According to a collision-limit estimate on ωB97M(2)//PBE0-D3(BJ), the gas-phase reaction Hf(NCO)4 → Hf(NCO)3 + NCO (remark: not checked against measurements) has a log10 of an upper bound on the high-pressure rate constant in s⁻¹ at 200 °C of -39.2, a log10 of an upper bound on the high-pressure rate constant in s⁻¹ at 300 °C of -29.0 and a log10 of an upper bound on the high-pressure rate constant in s⁻¹ at 400 °C of -21.8. At the a collision-limit estimate on ωB97M(2)//PBE0-D3(BJ) level, the gas-phase reaction TiFCl3 → TiCl3 + F (remark: not checked against measurements) shows a log10 of an upper bound on the high-pressure rate constant in s⁻¹ at 200 °C of -41.4, a log10 of an upper bound on the high-pressure rate constant in s⁻¹ at 300 °C of -31.2 and a log10 of an upper bound on the high-pressure rate constant in s⁻¹ at 400 °C of -24.1.